{"compound": "Ti substituting for Al at the coincidence interface of RuAl(110) with Si-terminated 3C-SiC(111)", "system": "substituting on the most compressed Al site, one solute atom per 1.64 nm², matched at 13:20 surface cells, rotated by 16.1°, SiC strained by 0.8% and -1.3%", "method": "DFT (r2SCAN)", "remark": "not checked against measurements; an idealized interface, with no sites tried inside the SiC; the host has moments that may be an artifact", "E_seg relative to a substitutional site in bulk RuAl (negative if bound) [eV]": 0.20}